First-principles data

HSE06+rVV10 on r2SCAN+rVV10 geometries gives Re adatom on free-standing h-BN monolayer with one 90°-rotated bond (Stone-Wales defect) (remark: not checked against measurements) a ΔE‡ for downward passage through the sheet, relative to the landing site on the upper face of 3.11 eV and an activation energy for passing through the sheet from below, starting from the landing site of 3.11 eV. rev-vdW-DF2 on r2SCAN+rVV10 geometries predicts that one N atom on free-standing monolayer 1H-MoS2 with O in place of one S of the upper face (remark: r2SCAN+rVV10 missed the one such barrier measured; the atom probably desorbs more easily than it passes; partly strain, at r2SCAN+rVV10's lattice constant) has a ΔE‡ for passage from above, landing-site reference of 1.41 eV, a bottom-to-top penetration barrier from the landing site of 1.39 eV and an E_pen from the most stable site of 1.67 eV. r2SCAN+rVV10 gives one Sc atom on free-standing monolayer 1T-PtSe2 with one Pt vacancy (remark: not checked against measurements; may not be converged; the atom pulls one of the sheet's from its place; from below, a trap on the path costs more to leave; leaving the opening costs more) a ΔE‡ for downward passage through the sheet, relative to the landing site on the upper face of 4.41 eV and an activation energy for passing through the sheet from below, starting from the landing site of 0.28 eV. HSE06-D3(BJ) on r2SCAN+rVV10 geometries predicts that one C guest atom on free-standing monolayer 1H-MoS2 with a top-and-bottom pair of V_S (closest possible) (remark: r2SCAN+rVV10 missed the one such barrier measured; only between two bound sites, not for getting free; partly strain, at r2SCAN+rVV10's lattice constant) has an Ea for sheet penetration from the landing site of 0.39 eV. HSE06+rVV10 on r2SCAN+rVV10 geometries gives one Ca atom on free-standing graphene with a six-atom hole (one ring) whose 6 rim atoms each carry one F (remark: not checked against measurements; a trap on the path costs more to leave; leaving the opening costs more) a barrier to cross the sheet from its landing position of 0.01 eV. HSE06+rVV10 on r2SCAN+rVV10 geometries predicts that one Cd atom on a free-standing 1H-MoSe2 monolayer with an Se tetravacancy, two adjacent sites vacant in both the top and bottom faces (remark: not checked against measurements) has a barrier to cross the sheet from its landing position of 1.06 eV. RPBE on r2SCAN+rVV10 geometries gives one lead atom on an unsupported 1T-PtSe2 monolayer with two selenium vacancies, one on each side, at the closest possible distance (remark: not checked against measurements; leaving the opening costs more) a barrier to cross the sheet from its landing position of 1.44 eV. HSE06+rVV10 on r2SCAN+rVV10 geometries predicts that single Fe atom on freestanding monolayer 1H-MoSe2 with one Mo and its six coordinating Se atoms removed (remark: not checked against measurements; the empty opening is metastable; a trap on the path costs more to leave; assumes that the spin changes freely; leaving the opening costs more) has a barrier to cross the sheet from its landing position of 0.04 eV.